## Ba2BiV3O11 (P21/c)
r2SCAN+SOC results
valence-band spin splitting Δv: 0.00 meV
valence-band linear Rashba/Dresselhaus spin-splitting coefficient: 0.00 eV Å
SOC-induced conduction-band spin splitting: 0.00 meV
conduction-band spin-splitting coefficient α: 0.00 eV Å

## Sc3CuAg2 (P4/mmm)
r²SCAN results
B0: 91 GPa

## CeCdAsN (P4/nmm)
r²SCAN results
cerium 5d occupation number per atom: 1.7
centre of gravity of the occupied Ce 5d states with respect to the top of the valence band: -3.24 eV
cerium 4f occupation number per atom: 1.0
centre of gravity of the occupied Ce 4f states with respect to the top of the valence band: -1.81 eV
cadmium 4d occupation number per atom: 10
centre of gravity of the occupied Cd 4d states with respect to the top of the valence band: -9.39 eV

## Sr₂MgAg₃ (Fmmm)
r²SCAN results
ρλ product along the least favorable axis: 20.3 ×10⁻¹⁶ Ω m²

## Sc₂HfCu₃ (Cmmm)
r²SCAN results
remark: metallic, and in good metals electrons carry most of the heat
B/G ratio: 2.45
speed of longitudinal sound waves: 4.71 km s⁻¹
transverse wave speed cT: 2.42 km s⁻¹
vm: 2.71 km s⁻¹
Debye temperature θD: 315 K
minimal lattice thermal conductivity (k_min): 0.81 W m⁻¹ K⁻¹

## ZrMn₂Ga₅ (I4/mmm)
r²SCAN results
calculated band gap Eg: 0.00 eV

## NbSeCl₃ (P2/c)
r2SCAN+rVV10 results
electron effective mass at 2° from the normal to the ab plane: 0.95 m_e
effective mass of electrons at an angle of 2° to the crystallographic a axis: 3.4 m_e
electron m* (∥ b): 5.1 m_e

## PbCo(SeO4)2 (C2/m)
r2SCAN+U results
minimum selenium–oxygen bond distance d_min: 1.63 Å
minimum cobalt–oxygen bond distance d_min: 2.01 Å
minimum lead–oxygen bond distance d_min: 2.60 Å

## CdMoF₆ (R-3)
r2SCAN+U results
me* along c: 15 m_e

## trinickel silicide (I4/mmm)
r²SCAN results
ε1 at 633 nm: -8.9
imaginary part of the dielectric function at 633 nm: 24

## CrCo₃Ni₁₂ (P4/mmm)
r²SCAN results
saturation magnetization: 1.15 T
P(EF): -33 %

## CoAl3 (P42/mnm)
r²SCAN results
optical absorption per unit volume of a small spherical particle in water between 400 and 700 nm: 10 μm²/μm³
optical absorption per unit volume of a small spherical particle in water between 700 and 1350 nm: 4.7 μm²/μm³